- Mn4InCo7Si4 (Fd-3m), far pair: HSE density of states within about 0.4 eV of the Fermi energy 0.193 states/eV per atom, electron spin polarization in an energy window around E_F 28.23 %, total spin magnetic moment of the cell 46.41 μ_B, largest local spin magnetic moment μ_spin 3.732 μ_B